Relaxed structures from a DFT study of these cases:
- the reaction Hf(dmae)2* + F* + Hdmae(g) → Hf(dmae)3* + HF(g) (dmae = 2-dimethylaminoethoxide) at a top Hf atom (originally bonded to 6 F; already out on the surface, 6.3 Å from its lattice site) on fluorinated monoclinic HfO2(-111), with 18.3 F per nm²
- the reaction Hf(dmae)3* + F* → Hf vacancy + HfF(dmae)3(g) (dmae = 2-dimethylaminoethoxide) at a top Hf atom (originally bonded to 6 F; already out on the surface, 6.3 Å from its lattice site) on fluorinated monoclinic HfO2(-111), with 18.3 F per nm²
- the reaction Hf* + 4 F* → Hf vacancy + HfF4(g) at a top Hf atom (originally bonded to 6 F; already out on the surface, 6.3 Å from its lattice site) on fluorinated monoclinic HfO2(-111), with 18.3 F per nm²
- the reaction Hf* + 4 F* + 3 Hdmae(g) → Hf vacancy + HfF(dmae)3(g) + 3 HF(g) (dmae = 2-dimethylaminoethoxide) at a top Hf atom (originally bonded to 6 F; already out on the surface, 6.3 Å from its lattice site) on fluorinated monoclinic HfO2(-111), with 18.3 F per nm²
- a top Hf atom (originally bonded to 6 F; already out on the surface, 6.3 Å from its lattice site) carrying 2 dmae (the surface has 2 F fewer; dmae = 2-dimethylaminoethoxide) on fluorinated monoclinic HfO2(-111), with 18.3 F per nm²
- a top Hf atom (originally bonded to 6 F; already out on the surface, 6.3 Å from its lattice site) carrying 3 dmae (the surface has 3 F fewer; dmae = 2-dimethylaminoethoxide) on fluorinated monoclinic HfO2(-111), with 18.3 F per nm²

They can include metastable forms and reference structures, such as a clean host or a free molecule. Learned potentials proposed many of the starting structures, and made any amorphous part.

A slab (C12F45H30Hf36N3O51), relaxed in r2SCAN+rVV10 with the first 48 atoms held:
177
Lattice="11.8704 0 0 -4.9449 11.0328 0 0 0 30" pbc="T T F"
F 9.338 1.95 6.002
F 3.736 5.632 6
F -1.868 9.308 6
F 6.496 1.331 6.55
F 0.893 5.012 6.549
F 7.156 8.689 6.55
F 2.478 2.904 6.79
F 8.741 6.584 6.793
F 3.136 10.257 6.793
F -0.059 2.375 6.91
F 6.208 6.051 6.912
F 0.603 9.726 6.913
F 7.902 3.656 7.112
F 2.297 7.333 7.113
F -3.308 11.009 7.113
F 10.588 0.273 7.436
F 4.982 3.952 7.436
F -0.624 7.63 7.437
O 4.238 0.622 7.831
Hf 9.644 2.478 7.787
O -1.368 4.301 7.831
Hf 4.039 6.155 7.787
O 4.898 7.978 7.832
Hf -1.566 9.832 7.787
Hf 6.326 0.195 8.047
Hf 0.721 3.875 8.045
Hf 6.986 7.552 8.046
Hf 3.796 2.488 8.232
Hf -1.809 6.166 8.234
Hf 4.457 9.844 8.233
F 8.348 0.873 8.5
F 2.743 4.551 8.499
F -2.862 8.229 8.502
Hf 0.484 0.349 8.714
Hf 6.749 4.027 8.713
Hf 1.143 7.705 8.713
F 1.806 2.053 8.871
O 5.873 2.157 8.941
F 8.072 5.729 8.873
O 0.267 5.835 8.941
F 2.467 9.407 8.875
O 6.533 9.512 8.942
O -0.677 2.062 9.205
O 5.588 5.74 9.205
O -0.017 9.419 9.206
O 8.494 3.226 9.455
O 2.889 6.904 9.455
O -2.716 10.583 9.456
O 3.795 2.907 10.18
O -1.794 6.579 10.179
O 4.484 10.294 10.173
O 6.601 0.192 10.485
O 1.008 3.871 10.516
O 7.27 7.57 10.496
O 0.209 0.255 10.808
O 6.481 3.943 10.814
O 0.88 7.618 10.824
Hf 5.475 1.989 11.102
Hf -0.102 5.661 11.13
Hf 6.158 9.324 11.1
Hf -0.267 2.308 11.248
O 4.851 7.786 11.212
O 4.202 0.416 11.257
O -1.379 4.083 11.293
Hf 5.969 6.003 11.285
Hf 0.368 9.679 11.306
Hf 8.547 3.495 11.507
O 4.024 5.363 11.544
Hf 2.924 7.143 11.497
O -1.577 9.045 11.545
Hf -2.676 10.847 11.503
O 9.662 1.686 11.6
Hf 8.368 0.111 11.716
Hf -2.83 7.465 11.747
Hf 2.778 3.771 11.798
O 1.745 1.834 12.041
O 8.019 5.543 11.987
O 2.427 9.229 12.007
O 7.235 1.894 12.278
O -3.97 9.274 12.343
O 1.642 5.592 12.351
O 4.477 2.832 12.677
O -1.161 6.531 12.661
O 5.095 10.167 12.67
F -0.205 2.591 13.326
O 5.971 6.363 13.321
O 0.437 9.988 13.377
O 8.714 3.657 13.588
O 3.269 7.404 13.576
O -2.302 10.95 13.605
O 8.041 0.019 13.93
O 2.392 3.634 13.917
O -3.246 7.332 13.892
Hf 7.657 5.383 14.062
Hf 2.156 9.14 14.089
Hf 1.462 1.673 14.215
F 0.792 7.455 14.229
O 0.179 0.065 14.292
Hf 7.679 2.116 14.411
O 6.43 3.774 14.47
F -0.022 5.114 14.519
F 6.195 8.724 14.532
Hf -3.52 9.365 14.506
F 5.657 1.311 14.643
Hf 5.197 10.705 14.63
Hf 4.494 3.343 14.748
Hf 1.979 5.601 14.651
Hf -1.266 6.828 14.716
F 9.748 1.626 14.788
O 4.057 5.273 14.905
Hf 4.839 7.08 14.995
O -1.534 8.823 14.964
Hf -0.698 10.666 15.106
F 3.327 1.661 15.218
F 3.944 9.15 15.299
F 9.244 5.46 15.447
F 6.666 6.175 15.673
F 1.159 9.71 15.749
F 0.743 2.31 15.863
F 2.693 7.172 15.875
F -2.791 10.724 15.934
F 7.663 2.043 16.33
F 1.825 4.778 16.356
F 7.747 8.632 16.365
F -0.465 6.792 16.471
F 4.774 3.231 16.647
O 5.685 10.49 16.747
F 4.486 0.092 16.943
H 10.936 1.513 16.86
O 5.132 7.548 17.024
H 9.268 0.999 17.181
C 10.319 0.761 17.348
H 4.021 5.784 17.337
H 1.034 0.888 17.546
H 8.383 6.176 17.521
H 6.331 5.122 17.585
C 4.688 6.46 17.877
H 0.089 9.047 18.043
Hf 6.5 8.932 18.117
H 2.669 8.355 18.292
C 5.881 5.694 18.39
H 2.874 10.096 18.397
C 1.12 0.748 18.617
C 8.247 6.15 18.598
H 4.11 6.89 18.695
H 2.006 0.151 18.822
C 10.573 0.778 18.836
H 0.615 7.534 18.801
H 8.369 5.118 18.946
N 6.891 6.638 18.935
C 0.338 8.57 18.999
F -3.636 8.897 19.001
C 2.683 9.188 18.998
N 11.803 0.045 19.146
H 5.777 0.187 19.143
H 1.214 1.733 19.089
H -2.88 6.789 19.065
H 10.642 1.826 19.162
H 5.565 4.976 19.154
H 9.757 0.303 19.379
O 5.081 8.964 19.401
H -0.56 8.576 19.621
N 1.417 9.247 19.709
C 3.816 8.984 20.003
C 1.051 10.616 20.038
C 6.772 6.699 20.406
H 3.64 8.04 20.537
H 6.804 0.063 20.595
C -4.865 10.952 20.605
H 5.749 6.941 20.683
H 0.164 10.613 20.675
H 7.048 5.732 20.843
H 7.44 7.47 20.789
H 3.784 9.779 20.761
H -3.958 10.392 20.818
H 6.147 10.425 21.017
H 0.153 0.914 21.06

A slab (C12F45H30Hf36N3O51), relaxed in r2SCAN+rVV10 with the first 48 atoms held:
177
Lattice="11.8704 0 0 -4.9449 11.0328 0 0 0 30" pbc="T T F"
F 9.338 1.95 6.002
F 3.736 5.632 6
F -1.868 9.308 6
F 6.496 1.331 6.55
F 0.893 5.012 6.549
F 7.156 8.689 6.55
F 2.478 2.904 6.79
F 8.741 6.584 6.793
F 3.136 10.257 6.793
F -0.059 2.375 6.91
F 6.208 6.051 6.912
F 0.603 9.726 6.913
F 7.902 3.656 7.112
F 2.297 7.333 7.113
F -3.308 11.009 7.113
F 10.588 0.273 7.436
F 4.982 3.952 7.436
F -0.624 7.63 7.437
O 4.238 0.622 7.831
Hf 9.644 2.478 7.787
O -1.368 4.301 7.831
Hf 4.039 6.155 7.787
O 4.898 7.978 7.832
Hf -1.566 9.832 7.787
Hf 6.326 0.195 8.047
Hf 0.721 3.875 8.045
Hf 6.986 7.552 8.046
Hf 3.796 2.488 8.232
Hf -1.809 6.166 8.234
Hf 4.457 9.844 8.233
F 8.348 0.873 8.5
F 2.743 4.551 8.499
F -2.862 8.229 8.502
Hf 0.484 0.349 8.714
Hf 6.749 4.027 8.713
Hf 1.143 7.705 8.713
F 1.806 2.053 8.871
O 5.873 2.157 8.941
F 8.072 5.729 8.873
O 0.267 5.835 8.941
F 2.467 9.407 8.875
O 6.533 9.512 8.942
O -0.677 2.062 9.205
O 5.588 5.74 9.205
O -0.017 9.419 9.206
O 8.494 3.226 9.455
O 2.889 6.904 9.455
O -2.716 10.583 9.456
O 3.786 2.91 10.187
O -1.796 6.568 10.176
O 4.48 10.291 10.167
O 6.584 0.206 10.473
O 1.001 3.851 10.507
O 7.279 7.562 10.482
O 0.215 0.255 10.807
O 6.483 3.941 10.814
O 0.87 7.617 10.817
Hf 5.461 1.998 11.108
Hf -0.075 5.646 11.105
Hf 6.158 9.317 11.084
Hf -0.273 2.302 11.244
O 4.87 7.777 11.195
O 4.193 0.418 11.283
O -1.371 4.08 11.33
Hf 5.968 5.992 11.284
Hf 0.361 9.678 11.302
Hf 8.544 3.487 11.513
O 4.038 5.36 11.54
Hf 2.923 7.138 11.506
O -1.587 9.037 11.537
Hf -2.68 10.834 11.509
O 9.643 1.686 11.566
Hf 8.344 0.121 11.695
Hf -2.854 7.466 11.724
Hf 2.768 3.794 11.824
O 8.027 5.533 12.004
O 2.404 9.245 11.975
O 1.746 1.827 12.067
O 7.223 1.902 12.286
O 1.665 5.592 12.289
O -3.985 9.263 12.348
O -1.165 6.543 12.629
O 5.108 10.2 12.639
O 4.464 2.85 12.693
F -0.285 2.419 13.327
O 5.971 6.296 13.332
O 0.425 9.977 13.381
O 3.412 7.547 13.517
O 8.72 3.633 13.621
O -2.313 10.882 13.632
O 8.041 0.019 13.897
O -3.224 7.32 13.88
O 2.334 3.62 13.956
F 0.853 7.412 14.038
Hf 7.672 5.366 14.082
Hf 2.168 9.124 14.067
Hf 1.453 1.634 14.206
F -0.062 4.95 14.29
O 0.192 0.007 14.396
Hf 7.678 2.095 14.454
O 6.431 3.763 14.515
F 6.177 8.681 14.484
F 5.661 1.294 14.643
Hf -1.194 6.799 14.595
Hf -3.518 9.321 14.555
Hf 5.178 10.669 14.575
Hf 4.479 3.343 14.752
O 3.955 5.264 14.899
Hf 1.812 5.458 14.946
F 9.733 1.558 14.954
Hf 4.811 7.048 14.952
O -1.49 8.736 15.043
Hf -0.681 10.628 15.119
F 3.33 1.634 15.195
F 3.906 9.178 15.338
F 9.334 5.506 15.455
F 6.686 6.172 15.678
F 1.146 9.617 15.745
F 0.733 2.387 15.8
F 2.648 7.15 15.823
F -2.717 10.655 15.99
F 0.109 6.462 16.13
F 7.654 1.994 16.368
F 7.682 8.663 16.412
F 1.926 4.579 16.603
F 5.635 10.313 16.599
F 4.739 3.245 16.656
F 4.573 0.125 16.925
O 5.091 7.517 16.998
H -0.458 1.44 17.317
H 4.163 5.65 17.301
H 8.401 6.433 17.524
H 6.491 5.209 17.631
H 1.062 0.674 17.783
C 4.733 6.406 17.848
H -0.095 8.617 18.02
H 2.676 8.365 18.107
Hf 6.314 9.018 18.137
C 0.165 1.163 18.158
H 9.391 0.909 18.346
C 5.977 5.762 18.411
C 8.295 6.442 18.605
H 1.131 6.545 18.57
H 4.081 6.779 18.638
H 0.452 2.079 18.687
H 2.291 9.935 18.807
N 11.271 0.263 19.04
H 8.535 5.447 18.995
N 6.901 6.801 18.953
H -2.903 7.185 19.027
C 0.03 8.929 19.071
C 2.441 8.88 19.054
O -3.876 9.294 19.14
H 0.069 10.017 19.09
H 5.707 5.044 19.191
C 9.952 0.866 19.28
O 4.851 8.962 19.371
C 1.17 6.913 19.609
H -0.849 8.598 19.629
H -2.785 10.975 19.578
H 10.066 1.888 19.663
N 1.228 8.367 19.679
H 9.401 0.272 20.004
C 3.625 8.757 20.014
C -3.554 10.333 20.024
H 2.034 6.463 20.101
H 0.276 6.564 20.13
C 0.118 0.076 20.315
C 6.786 6.84 20.425
H 3.62 7.763 20.481
H 5.752 7.024 20.708
H 0.319 1.044 20.794
H 7.412 7.642 20.811
H 3.506 9.48 20.831
H 7.113 5.884 20.85
H -3.14 9.935 20.959
H 6.394 10.52 20.969

A slab (C12F45H30Hf36N3O51), relaxed in r2SCAN+rVV10 with the first 48 atoms held:
177
Lattice="11.8704 0 0 -4.9449 11.0328 0 0 0 30" pbc="T T F"
F 9.338 1.95 6.002
F 3.736 5.632 6
F -1.868 9.308 6
F 6.496 1.331 6.55
F 0.893 5.012 6.549
F 7.156 8.689 6.55
F 2.478 2.904 6.79
F 8.741 6.584 6.793
F 3.136 10.257 6.793
F -0.059 2.375 6.91
F 6.208 6.051 6.912
F 0.603 9.726 6.913
F 7.902 3.656 7.112
F 2.297 7.333 7.113
F -3.308 11.009 7.113
F 10.588 0.273 7.436
F 4.982 3.952 7.436
F -0.624 7.63 7.437
O 4.238 0.622 7.831
Hf 9.644 2.478 7.787
O -1.368 4.301 7.831
Hf 4.039 6.155 7.787
O 4.898 7.978 7.832
Hf -1.566 9.832 7.787
Hf 6.326 0.195 8.047
Hf 0.721 3.875 8.045
Hf 6.986 7.552 8.046
Hf 3.796 2.488 8.232
Hf -1.809 6.166 8.234
Hf 4.457 9.844 8.233
F 8.348 0.873 8.5
F 2.743 4.551 8.499
F -2.862 8.229 8.502
Hf 0.484 0.349 8.714
Hf 6.749 4.027 8.713
Hf 1.143 7.705 8.713
F 1.806 2.053 8.871
O 5.873 2.157 8.941
F 8.072 5.729 8.873
O 0.267 5.835 8.941
F 2.467 9.407 8.875
O 6.533 9.512 8.942
O -0.677 2.062 9.205
O 5.588 5.74 9.205
O -0.017 9.419 9.206
O 8.494 3.226 9.455
O 2.889 6.904 9.455
O -2.716 10.583 9.456
O 3.794 2.908 10.182
O -1.795 6.573 10.182
O 4.485 10.296 10.168
O 6.599 0.195 10.483
O 1.01 3.872 10.521
O 7.268 7.566 10.496
O 0.209 0.256 10.808
O 6.481 3.945 10.812
O 0.879 7.614 10.824
Hf 5.473 1.99 11.102
Hf -0.1 5.661 11.137
Hf 6.156 9.325 11.1
O 4.849 7.784 11.217
O 4.202 0.416 11.259
Hf -0.263 2.309 11.252
O -1.377 4.085 11.299
Hf 5.969 6.001 11.278
Hf 0.364 9.679 11.3
Hf 8.548 3.5 11.507
O 4.022 5.36 11.542
Hf 2.921 7.135 11.495
O -1.579 9.044 11.537
Hf -2.677 10.848 11.505
O 9.664 1.692 11.601
Hf 8.372 0.117 11.709
Hf -2.827 7.463 11.749
Hf 2.777 3.768 11.809
O 1.747 1.833 12.044
O 8.013 5.543 11.994
O 2.426 9.229 11.997
O 7.236 1.901 12.274
O -3.968 9.27 12.336
O 1.641 5.59 12.364
O 4.477 2.828 12.682
O -1.149 6.542 12.672
O 5.086 10.171 12.658
F -0.198 2.597 13.331
O 5.959 6.356 13.317
O 0.423 9.968 13.373
O 8.718 3.664 13.591
O 3.259 7.4 13.579
O -2.3 10.946 13.604
O 8.039 0.027 13.916
O 2.393 3.626 13.934
O -3.249 7.324 13.89
Hf 7.652 5.381 14.07
Hf 2.152 9.154 14.068
Hf 1.462 1.66 14.228
O 0.172 0.065 14.26
F 0.815 7.449 14.319
Hf 7.683 2.115 14.404
O 6.432 3.768 14.467
F -0.025 5.123 14.549
F 6.188 8.727 14.483
Hf -3.534 9.362 14.497
F 5.658 1.294 14.642
Hf 5.195 10.709 14.632
Hf 1.99 5.582 14.69
Hf -1.273 6.826 14.733
F 9.748 1.63 14.796
Hf 4.5 3.322 14.758
O 4.069 5.249 14.916
Hf 4.832 7.069 14.949
O -1.544 8.821 14.961
Hf -0.704 10.654 15.116
F 3.332 1.642 15.233
F 3.926 9.156 15.279
F 9.222 5.468 15.467
F 6.632 6.17 15.681
F 1.179 9.736 15.739
F 0.758 2.284 15.885
F 2.805 7.109 15.928
F -2.829 10.729 15.925
F 7.654 2.023 16.323
F 7.734 8.607 16.332
F 1.794 4.762 16.382
F -0.536 6.812 16.519
F 4.817 3.166 16.645
O 5.691 10.523 16.725
F 5.236 7.749 16.841
H 10.997 1.53 16.936
F -0.506 11.018 16.975
H 9.305 1.057 17.171
C 10.34 0.779 17.369
H 6.182 5.279 17.539
H 8.296 6.293 17.603
H 1.055 0.814 17.677
H 2.834 9.849 17.909
Hf 6.494 8.924 18.109
H 6.926 0.9 18.336
H 3.48 7.582 18.494
H -1.911 7.711 18.54
C 5.989 5.512 18.579
H 4.934 5.753 18.703
C 8.238 6.417 18.685
C 1.074 0.67 18.753
H 1.6 8.987 18.829
C 10.513 0.705 18.864
C 2.599 9.46 18.905
H 1.951 0.081 19.01
N 6.815 6.653 19.019
O -3.613 8.789 18.993
C -2.827 7.633 19.136
H 1.118 1.652 19.236
H 6.221 4.623 19.176
H 8.602 5.491 19.151
C 3.602 8.372 19.244
N 6.786 10.982 19.202
H 9.662 0.21 19.337
H 5.591 0.258 19.298
C 6.64 0.593 19.343
H 10.582 1.731 19.252
O 4.93 8.842 19.252
N 2.592 10.585 19.83
H 6.701 1.463 20.001
H -2.527 7.528 20.188
H 3.376 7.928 20.222
C 6.654 6.765 20.484
H 5.595 6.85 20.716
C 6.848 10.808 20.665
H 7.165 7.648 20.86
H -4.124 10.246 20.912
H 7.061 5.871 20.971
H 5.963 10.268 20.997
H -0.042 0.756 21.152
H 1.225 9.708 21.213
C 2.22 10.19 21.175
H 2.953 9.499 21.592
H 7.137 0.041 21.813

A slab (C12F45H30Hf36N3O51), relaxed in r2SCAN+rVV10 with the first 48 atoms held:
177
Lattice="11.8704 0 0 -4.9449 11.0328 0 0 0 30" pbc="T T F"
F 9.338 1.95 6.002
F 3.736 5.632 6
F -1.868 9.308 6
F 6.496 1.331 6.55
F 0.893 5.012 6.549
F 7.156 8.689 6.55
F 2.478 2.904 6.79
F 8.741 6.584 6.793
F 3.136 10.257 6.793
F -0.059 2.375 6.91
F 6.208 6.051 6.912
F 0.603 9.726 6.913
F 7.902 3.656 7.112
F 2.297 7.333 7.113
F -3.308 11.009 7.113
F 10.588 0.273 7.436
F 4.982 3.952 7.436
F -0.624 7.63 7.437
O 4.238 0.622 7.831
Hf 9.644 2.478 7.787
O -1.368 4.301 7.831
Hf 4.039 6.155 7.787
O 4.898 7.978 7.832
Hf -1.566 9.832 7.787
Hf 6.326 0.195 8.047
Hf 0.721 3.875 8.045
Hf 6.986 7.552 8.046
Hf 3.796 2.488 8.232
Hf -1.809 6.166 8.234
Hf 4.457 9.844 8.233
F 8.348 0.873 8.5
F 2.743 4.551 8.499
F -2.862 8.229 8.502
Hf 0.484 0.349 8.714
Hf 6.749 4.027 8.713
Hf 1.143 7.705 8.713
F 1.806 2.053 8.871
O 5.873 2.157 8.941
F 8.072 5.729 8.873
O 0.267 5.835 8.941
F 2.467 9.407 8.875
O 6.533 9.512 8.942
O -0.677 2.062 9.205
O 5.588 5.74 9.205
O -0.017 9.419 9.206
O 8.494 3.226 9.455
O 2.889 6.904 9.455
O -2.716 10.583 9.456
O 3.795 2.907 10.181
O -1.798 6.572 10.183
O 4.484 10.295 10.169
O 6.599 0.195 10.484
O 1.007 3.872 10.519
O 7.268 7.565 10.498
O 0.21 0.256 10.808
O 6.481 3.946 10.812
O 0.878 7.614 10.823
Hf 5.474 1.989 11.103
Hf -0.103 5.661 11.137
Hf 6.155 9.326 11.102
O 4.85 7.784 11.221
O 4.201 0.416 11.261
Hf -0.265 2.309 11.25
O -1.378 4.085 11.304
Hf 5.97 6 11.278
Hf 0.364 9.679 11.301
Hf 8.545 3.5 11.511
O 4.022 5.361 11.539
Hf 2.92 7.136 11.491
O -1.579 9.042 11.536
Hf -2.677 10.844 11.504
O 9.662 1.694 11.597
Hf 8.373 0.118 11.712
Hf 2.779 3.769 11.805
Hf -2.829 7.461 11.754
O 1.748 1.833 12.04
O 8.012 5.543 12.002
O 2.426 9.228 11.995
O 7.236 1.902 12.278
O -3.97 9.269 12.34
O 1.64 5.589 12.361
O 4.48 2.832 12.681
O -1.154 6.539 12.674
O 5.091 10.18 12.66
F -0.201 2.584 13.331
O 5.958 6.346 13.321
O 0.423 9.969 13.373
O 8.713 3.664 13.598
O 3.259 7.396 13.57
O -2.306 10.94 13.601
O 8.037 0.025 13.914
O 2.393 3.626 13.926
O -3.254 7.323 13.9
Hf 7.65 5.378 14.083
Hf 2.148 9.15 14.066
Hf 1.467 1.657 14.215
O 0.173 0.065 14.297
F 0.81 7.444 14.299
Hf 7.681 2.109 14.416
O 6.435 3.764 14.497
F -0.029 5.115 14.542
F 6.185 8.724 14.476
Hf -3.533 9.361 14.505
F 5.659 1.292 14.64
Hf 5.189 10.707 14.643
Hf 1.984 5.579 14.674
Hf -1.273 6.822 14.738
F 9.75 1.629 14.799
Hf 4.499 3.323 14.76
O 4.062 5.249 14.918
Hf 4.828 7.067 14.937
O -1.543 8.815 14.964
Hf -0.7 10.65 15.124
F 3.338 1.636 15.214
F 3.921 9.153 15.268
F 9.218 5.472 15.482
F 6.625 6.175 15.695
F 1.176 9.718 15.742
F 0.805 2.312 15.879
F 2.786 7.114 15.904
F -2.797 10.724 15.925
F 7.668 1.964 16.33
F 1.787 4.776 16.379
F 7.703 8.668 16.353
F -0.512 6.804 16.513
F 4.779 3.164 16.65
O 5.634 10.553 16.749
F 5.205 7.78 16.82
H 11.13 1.525 16.881
F 4.459 0 16.976
H 9.425 1.206 17.23
C 10.442 0.842 17.372
H 1.18 0.811 17.62
H 5.814 5.352 17.557
H 8.008 6.139 17.736
H 2.767 7.777 18.044
Hf 6.43 8.912 18.128
H 3.274 10.111 18.4
C 5.582 5.613 18.583
H 2.135 5.692 18.639
C 1.259 0.579 18.675
H 4.557 5.97 18.667
C 7.903 6.279 18.814
H -2.105 7.371 18.773
H -2.86 10.921 18.825
C 10.719 0.805 18.856
C 2.572 8.215 19.023
H 1.532 8.598 19.002
N 6.497 6.665 19.07
O -3.713 8.634 19.053
H 1.443 1.51 19.223
H 10.9 1.835 19.194
H 5.694 4.709 19.192
O 4.85 9.066 19.231
C 3.486 9.408 19.219
N 6.934 10.986 19.16
H 8.141 5.326 19.304
C -3.068 7.411 19.296
H 9.87 0.411 19.408
C 1.907 6.02 19.654
H 0.829 6.258 19.691
N 2.735 7.161 20.014
H 3.244 9.929 20.155
H 2.104 5.195 20.342
H -2.862 7.313 20.371
C 6.255 6.806 20.523
C -4.841 10.815 20.622
H 5.19 6.979 20.668
H -3.96 10.219 20.846
H 6.819 7.644 20.927
H 6.556 5.884 21.037
H 6.138 10.305 20.984
H 0.188 0.762 21.105
C 2.434 7.608 21.359
H 1.41 8.016 21.451
H 3.139 8.379 21.674
H 2.527 6.767 22.048
